chalcopyrite AgInS2, point defect S_In by r2SCAN with HSE06 band edges → spectral width of the emission at T = 300 K (h⁺ capture, initial q = -1) 0.24 eV
zircon (ZrSiO4), F_O-V_Si pair by r2SCAN (remark: F_O–v_Si(+1) can rearrange into a lower defect; the host may rearrange around F_O–v_Si(+1); F_O–v_Si can rearrange into a lower defect; v_Si(0) can rearrange into a lower defect; the host may rearrange around v_Si(0); v_Si can rearrange into a lower defect) → Eb for (F_O-V_Si)^+ formed from F_O^+ + V_Si^0 (positive means attraction) 2.01 eV
HfZrO4 in Pc, Ta on Hf's site next to Y on Hf's site, an ordered alloy by PBE0 (remark: some electrons of Ta_Hf–Y_Hf(-4) may be the host's own; some electrons of Ta_Hf(-3) may be the host's own) → Eb for (Ta_Hf-Y_Hf)^4- formed from Ta_Hf^3- + Y_Hf^- (positive means attraction) -0.29 eV
cubic Y2O3 in Ia-3, F on O's site next to Zr on Y's site by HSE06 → M_tot (q = +2) 0 Bohr magnetons, M_tot (q = +1) 1 Bohr magnetons, M_tot (q = 0) 0 Bohr magnetons, M_tot (q = -1) 1 Bohr magnetons